Simulation summary

cubic Cr3GaO (space group Pm-3m), at 15 GPa | SevenNet-l3i5 (machine-learned potential) (remark: without LO-TO splitting) | highest zone-center phonon 548 cm⁻¹